- Y$_3$PtAl$_3$Ge$_2$ (P$\bar{6}$2m), pair: Al Ge: a learned potential, in random cells that it relaxed and DFT didn't MLIP ordering energy (MLIP-relaxed cells, no DFT relaxation) 174 meV/atom
- Hf2CN (R-3m), pair: C N: a learned potential, in random cells that it relaxed and DFT didn't MLIP ordering energy (MLIP-relaxed cells, no DFT relaxation) 4 meV/atom